Computed values

Crystal & Space group & System & Theory & Remark & Result \\
\hline
zinc-blende SiGe & F-43m & +2.4% uniaxial strain along [001] & DFT (PBEsol) & - & energy relative to the unstrained cell 4.220 meV/atom; uniaxial stress, positive in tension 2.668 GPa \\
PbS2 & I4/mcm & +3.6% uniaxial strain along [100], other dimensions held & r2SCAN+SOC & - & energy relative to the unstrained cell 6.945 meV/atom; uniaxial stress, positive in tension 2.478 GPa \\
orthorhombic ZnSiN2 & Pna2_1 & +1% isotropic strain within the (001) plane & r2SCAN meta-GGA & - & energy relative to the unstrained cell 3.024 meV/atom; mean in-plane stress, positive in tension 4.634 GPa \\
MgY4Se7 & Cm & +3% axial strain in the [010] direction & MACE-MPA-0 (machine-learned potential) & - & energy relative to the unstrained cell 6.559 meV/atom; uniaxial stress, positive in tension 2.711 GPa \\
CaSnO3 & R-3 & -1% biaxial strain in the (0001) plane & rigid-ion Morse (force field) & - & energy relative to the unstrained cell 2.310 meV/atom; mean in-plane stress, positive in tension -2.813 GPa \\
beta-As2Te3 & - & -3% axial strain in the [0001] direction & r2SCAN+D3(BJ) & - & energy relative to the unstrained cell 2.331 meV/atom; uniaxial stress, positive in tension -0.915 GPa \\
Ba2LuPO6 & Fm-3m & -0.8% isotropic strain within the (001) plane & PBEsol+D3(BJ) & - & energy relative to the unstrained cell 1.878 meV/atom; mean in-plane stress, positive in tension -2.898 GPa \\
CaAg2GeS4 & I222 & -0.75% axial strain in the [100] direction & DFT (PBEsol) & - & energy relative to the unstrained cell 0.210 meV/atom; uniaxial stress, positive in tension -0.432 GPa \\
Ba2AlNbO6 & Fm-3m & +1.2% uniaxial strain along [111] & rMS-RPBEl & - & energy relative to the unstrained cell 1.552 meV/atom; uniaxial stress, positive in tension 3.457 GPa \\
B19 MoRh & Pmma & +2.4% uniaxial strain along [010], other dimensions held & HSE06 hybrid DFT & doubtful & energy relative to the unstrained cell 14.22 meV/atom \\
Zr5Zn & P-62m & shear strain of +0.75% between the [1-100] and [11-20] directions & MACE-MPA-0 (machine-learned potential) & - & energy relative to the unstrained cell 0.094 meV/atom; shear stress 0.175 GPa \\
Al2NP & Pmn21 & +1% biaxial strain in the (001) plane & DFT (PBEsol) & - & energy relative to the unstrained cell 2.477 meV/atom; mean in-plane stress, positive in tension 2.753 GPa \\
calcium ferrite-type SrIn2O4 & - & +1.6% isotropic strain within the (001) plane & PET-MAD-S 1.6+D3(BJ) (machine-learned potential) & - & energy relative to the unstrained cell 5.167 meV/atom; mean in-plane stress, positive in tension 3.839 GPa \\
Lu2Ti2O7 & C2/m & +3% uniaxial strain along [001] & r2SCAN meta-GGA & - & energy relative to the unstrained cell 5.137 meV/atom; uniaxial stress, positive in tension 3.942 GPa \\
Al4P3Sb & Amm2 & uniaxial strain ∥ [100]: +2%, transverse dimensions constant & PET-OMat-S (machine-learned potential) & - & energy relative to the unstrained cell 3.493 meV/atom; uniaxial stress, positive in tension 2.437 GPa \\
NbAs2 & C2/m & +1.5% isotropic strain within the (001) plane & r2SCAN meta-GGA & - & energy relative to the unstrained cell 7.200 meV/atom; mean in-plane stress, positive in tension 4.083 GPa \\
Cd3ZnS3Te & P3m1 & +1.5% isotropic strain within the (0001) plane & Stillinger-Weber (force field) & - & energy relative to the unstrained cell 4.553 meV/atom; mean in-plane stress, positive in tension 1.815 GPa \\
CoPt3 & C2/m & +3.6% isotropic strain within the (001) plane & MEAM (force field) & - & energy relative to the unstrained cell 34.42 meV/atom; mean in-plane stress, positive in tension 10.95 GPa \\
In4As3Sb & R3m & -0.5% isotropic strain within the (0001) plane & N12 & - & energy relative to the unstrained cell 0.537 meV/atom; mean in-plane stress, positive in tension -0.538 GPa \\
Al4P3As & P-4m2 & -1% isotropic strain within the (001) plane & MACE-MPA-0 (machine-learned potential) & - & energy relative to the unstrained cell 1.524 meV/atom; mean in-plane stress, positive in tension -1.149 GPa \\
2H-CuAlO2 & P63/mmc & -2.4% biaxial strain in the (11-20) plane & WC & - & energy relative to the unstrained cell 18.53 meV/atom; mean in-plane stress, positive in tension -12.78 GPa \\
In3AlAs2Sb2 & Cmm2 & +0.5% uniaxial strain along [010] & SevenNet-l3i5 (machine-learned potential) & - & energy relative to the unstrained cell 0.122 meV/atom; uniaxial stress, positive in tension 0.255 GPa \\
RbNa2H3 & Immm & +1.5% axial strain in the [001] direction & DFT (PBEsol) & - & energy relative to the unstrained cell 0.387 meV/atom; uniaxial stress, positive in tension 0.454 GPa \\
Sc2Se3 & Immm & +0.5% axial strain in the [010] direction & r2SCAN meta-GGA & - & energy relative to the unstrained cell 0.234 meV/atom; uniaxial stress, positive in tension 0.672 GPa \\